r2SCAN shifted to the HSE06 gap predicts that monoclinic BaF6MgRb2 in P21/c, monoclinic has an onset of direct absorption at 1 per μm of 8.68 eV, a calculated onset above band gap of 0.25 eV, an onset of direct absorption at 10 per μm of 9.50 eV, a direct absorption at 589 nm of 0.00 per μm and an efficiency of an ideal solar cell 0.5 μm thick by direct absorption of 0.0 %.

r2SCAN shifted to the HSE06 gap gives monoclinic Lu2O4 in C2/m, monoclinic an onset of direct absorption at 1 per μm of 6.01 eV, a calculated onset above band gap of 0.08 eV, an onset of direct absorption at 10 per μm of 6.49 eV, a direct absorption at 589 nm of 0.00 per μm and an efficiency of an ideal solar cell 0.5 μm thick by direct absorption of 0.0 %.

r2SCAN shifted to the HSE06 gap predicts that weberite-type Gd3NbO7 in Cmcm, orthorhombic has an onset of direct absorption at 1 per μm of 4.66 eV, a calculated onset above band gap of 0.35 eV, an onset of direct absorption at 10 per μm of 5.15 eV, a direct absorption at 589 nm of 0.00 per μm and an efficiency of an ideal solar cell 0.5 μm thick by direct absorption of 0.0 %.

r2SCAN+U shifted to the HSE06 gap predicts that Cd2CoNpO6 in P21/c has an onset of direct absorption at 1 per μm of 3.18 eV, a calculated onset above band gap of 0.50 eV, an onset of direct absorption at 10 per μm of 3.33 eV, a direct absorption at 589 nm of 0.00 per μm and an efficiency of an ideal solar cell 0.5 μm thick by direct absorption of 2.5 %.

r2SCAN+rVV10 shifted to the HSE06 gap gives triclinic C9H9ClN4O in P-1, triclinic an onset of direct absorption at 1 per μm of 4.47 eV, a calculated onset above band gap of 0.02 eV, an onset of direct absorption at 10 per μm of 4.53 eV, a direct absorption at 589 nm of 0.00 per μm and an efficiency of an ideal solar cell 0.5 μm thick by direct absorption of 0.0 %.

r2SCAN shifted to the HSE06 gap gives orthorhombic MnS2Sr in Cmcm, orthorhombic an onset of direct absorption at 1 per μm of 3.50 eV, a calculated onset above band gap of 0.32 eV, an onset of direct absorption at 10 per μm of 3.85 eV, a direct absorption at 589 nm of 0.00 per μm and an efficiency of an ideal solar cell 0.5 μm thick by direct absorption of 1.4 %.

r2SCAN shifted to the HSE06 gap predicts that monoclinic O14PtSi2Sr8 in C2, monoclinic has an onset of direct absorption at 1 per μm of 4.18 eV, a calculated onset above band gap of 0.14 eV, an onset of direct absorption at 10 per μm of 5.47 eV, a direct absorption at 589 nm of 0.00 per μm and an efficiency of an ideal solar cell 0.5 μm thick by direct absorption of 0.0 %.

r2SCAN shifted to the HSE06 gap predicts that orthorhombic La2O4SiTe in Pbcm, orthorhombic has an onset of direct absorption at 1 per μm of 3.20 eV, a calculated onset above band gap of 0.08 eV, an onset of direct absorption at 10 per μm of 3.34 eV, a direct absorption at 589 nm of 0.00 per μm and an efficiency of an ideal solar cell 0.5 μm thick by direct absorption of 2.9 %.